First-principles data

crystal & symmetry & system & method & remark & result & experiment \\
\hline
Ca$_{3}$AsFBr$_{2}$ & P4/mmm, No. 123 & - & HSE06 hybrid DFT & - & calculated band gap 2.6 eV & - \\
Rb$_{4}$OSe & P4/mmm, No. 123 & - & r2SCAN meta-GGA & doubtful & hole mass (harmonic mean over directions) 3.691 m_e & - \\
Sc$_{2}$GaN$_{3}$ & Immm, No. 71 & +2.4% biaxial strain in the (001) plane & CHGNet 0.3.0 (machine-learned potential) & - & energy relative to the unstrained cell 10.73 meV/atom; mean in-plane stress, positive in tension 6.721 GPa & - \\
hexagonal MnCoGe & P6$_{3}$/mmc, No. 194 & - & HSE06 hybrid DFT & - & magnetic moment 1.6 μB/atom & saturation moment per atom 0.92 μB (Ni2In type, approximate) \\
Y2ScInN4 & Cmmm & -1.2% biaxial strain in the (001) plane & r2SCAN meta-GGA & doubtful & mean electronic relative permittivity 8.514; long-wavelength refractive index (mean over directions) 2.918 & - \\
Ga4PAs2Sb & R3m & - & GFN1-xTB (tight binding) & - & lowest optical phonon at the zone centre (negative if imaginary) 27.31 cm⁻¹ & - \\
In$_{2}$Al$_{2}$NP$_{3}$ & Amm2, No. 38 & -4.5% biaxial strain in the (001) plane & DFT (PBEsol) & - & lowest optical phonon at the zone centre (negative if imaginary) 38.98 cm⁻¹ & - \\
Mo5IrAl2 & P-4m2 & - & HISS & - & calculated band gap 0.0 eV & - \\
Co$_{3}$Ga & I4/mmm, No. 139 & - & HSEsol & doubtful: the cell isn't fully relaxed & magnetic moment 1.3 μB/atom & - \\
cadmium(II) selenide & P4$_{2}$/mnm, No. 136 & on the lattice of CdS & DD-r2SCANH & - & calculated band gap 2.5 eV & unstrained CdSe (hexagonal, P63mc): band gap 1.7 eV \\
Al$_{3}$Ga$_{2}$NPAs$_{3}$ & Cm, No. 8 & - & mBEEF & - & volume 20 Å³/atom & - \\
Sr$_{2}$MnSnO$_{6}$ & I4/m, No. 87 & on the lattice of Sr2TiSnO6 & SOGGA & - & magnetic moment 0.3 μB/atom & - \\
Mg3Zn2O5 & I4/mmm & at 6 GPa & DFT (PBEsol) & - & calculated band gap 2.3 eV & - \\
L12 Fe$_{3}$Ge & - & -0.8% biaxial strain in the (001) plane & DFT (PBEsol) & without LO-TO splitting & highest zone-center phonon 290 cm-1 & - \\
Sr$_{2}$HgO$_{2}$Cl$_{2}$ & C2/m, No. 12 & -1% biaxial strain in the (001) plane & r2SCAN meta-GGA & - & lattice constant b 3.934 Å; lattice constant c 7.753 Å; density 5.192 g/cm³; mean distance to the nearest neighbour 2.436 Å & - \\
HgPAs & R3m, No. 160 & - & DFT (PBEsol) & - & bulk modulus 26 GPa & - \\